clean (001) surface of C54-TiSi₂, tricarbonyl(cycloheptatriene)molybdenum adsorbed, 1.57 nm² supercell, gas pressure 10 Pa by transition-state theory on r2SCAN+rVV10 (remark: not checked against measurements; a lower, reacted state exists; includes a rearrangement of the surface; the adsorbed molecule has a nearly broken bond; the slab has a lower form) → log10 of the equilibrium fractional coverage by the intact molecule, ignoring reactions (250 °C) 0.0
junction with 4 atomic layers of NaCl-type TaN(001) sandwiched between bcc Mo(110) electrodes, bottom/middle/top, surface cell ratio 7:5:7, ε_max = 0.9%, in-plane rotation of close-packed rows between adjacent crystals 9° (lower interface), 9° (upper interface) by r²SCAN (remark: this method missed its lab check; an idealized interface) → work of adhesion (between the TaN and the upper Mo) 3.47 J/m²
amorphous InZnO_x (In/Zn = 5/1), In atom (bonded to 5 O; 3.12 Å from the defect) at interstitial H (charge -1; as H on metal; nearest metals In at 2.0 Å, In at 2.0 Å, In at 2.7 Å, In at 3.1 Å and In at 3.2 Å) by HSE06 on r2SCAN geometries (remark: such values missed their lab check, which had only other elements; a learned potential made the glass; usually not the lowest form at this charge; includes a lasting rearrangement of the glass) → quadrupole coupling C_Q of ¹¹⁵In 179 MHz
gas-phase addition of H₂O to CrO₂Cl₂ to form CrO(OH)₂Cl₂ by CCSD(T)//ωB97X-D3(BJ) (remark: not checked against measurements) → reaction enthalpy at 298 K 100.2 kJ/mol
F⁻ + WH₂F⁺ ion-pair channel of gas-phase WH₂F₂ under electron impact by ωB97M-V//ωB97X-D3(BJ) (remark: not checked against measurements; a ground state's spin is unsure) → thermochemical threshold energy at 0 K 11.00 eV
α-quartz SiO₂(0001) with 9.7 nm⁻² geminal silanols, after F substitution of 0.7 nm⁻² OH, reaction OH(surface) + 1/2 F2(g) → F(surface) + 1/2 O2(g) + 1/2 H2(g), 1.44 nm² supercell by rev-vdW-DF2//r2SCAN+rVV10 (remark: not checked against measurements) → mean reaction energy (from zero up to this coverage) -0.35 eV
the gas-phase reaction Nb(OiPr)5 → Nb(OH)(OiPr)4 + propene by transition-state theory on PBE0-D3(BJ) (remark: not checked against measurements) → log10 of the high-pressure rate constant in s⁻¹ (200 °C) -11.8, log10 of the high-pressure rate constant in s⁻¹ (300 °C) -7.4, log10 of the high-pressure rate constant in s⁻¹ (400 °C) -4.3
amorphous TiO₂ with 4.1 OH per 100 Å² of surface, reaction C4H9S* → C4H8 + S* + H* at a full inhibitor layer of butanethiol (bound by BuSH + OH* → C4H9S* + H2O; 2.7 per nm²), surface cell area 1.46 nm² by transition-state theory on optB88-vdW//r2SCAN+rVV10 (remark: r2SCAN+rVV10 missed its lab check on layers' densities and losses; one patch of a glass that a learned potential made; other bonds change too; the loss may only thin the layer; with estimated vibrations) → log10 of the net rate per site in s⁻¹, ignoring competing reactions (150 °C) -9.7, log10 of the net rate per site in s⁻¹, ignoring competing reactions (250 °C) -5.4, log10 of the net rate per site in s⁻¹, ignoring competing reactions (350 °C) -2.5, log10 of the net rate per site in s⁻¹, ignoring competing reactions (450 °C) -0.4
amorphous InGaZnO_x (In/Ga/Zn molar ratio 4/1/1), O atom (neighbours Zn at 1.94 Å (which has 5 O), In at 2.04 Å (6 O), In at 2.05 Å (5 O); 3.16 Å from the defect) at an O vacancy (charge 0; the missing O was bonded to 3 In and 1 Zn; nearest metals In at 1.9 Å, In at 2.0 Å, In at 2.4 Å, Zn at 2.7 Å and Ga at 3.6 Å), spectral broadening 1 eV, measured ZnO peak used as the energy calibration standard by LAK with a full core hole on r2SCAN geometries (remark: such values missed their lab check; a learned potential made the glass; it may ionize in a larger cell) → onset of the O K-edge absorption (where the cross-section reaches 0.25 Mb) 531.31 eV, centroid of the O K-edge absorption (over 528 to 548 eV) 538.59 eV, peak energy of the O K-edge absorption (1st of 4 peaks) 533.3 eV, peak energy of the O K-edge absorption (2nd of 4 peaks) 536.3 eV, peak energy of the O K-edge absorption (3rd of 4 peaks) 539.3 eV, peak energy of the O K-edge absorption (4th of 4 peaks) 543.2 eV
amorphous InGaO_x (In/Ga = 3/1), In atom (bonded to 6 O; 2.96 Å from the defect) at an O vacancy holding two H (charge +2; as one H on metal and a hydroxyl; the missing O was bonded to 1 In and 2 Ga; nearest metals Ga at 1.7 Å, Ga at 2.2 Å, In at 2.4 Å, In at 3.2 Å and Ga at 3.4 Å) by r²SCAN (remark: such values missed their lab check, which had only other elements; a learned potential made the glass; includes a lasting rearrangement of the glass) → quadrupole coupling C_Q of ¹¹⁵In 216 MHz, field-gradient asymmetry η 0.31
isolated neutral Co–Ir atom pair, lowest state found, referenced to the free atoms by scalar-relativistic r2SCAN (remark: not checked against measurements; r2SCAN's free Co atom has a configuration that isn't the lowest in CCSD(T); lacks spin-orbit coupling, which matters here) → interaction energy (1.6 Å apart) 3.154 eV, interaction energy (1.8 Å apart) -1.572 eV, interaction energy (2 Å apart) -2.874 eV
gas-phase DEA reaction TeOBr + e⁻ → TeO + Br⁻ by ωB97M-V//ωB97X-D3(BJ) (remark: not checked against measurements) → thermochemical threshold energy at 0 K -1.27 eV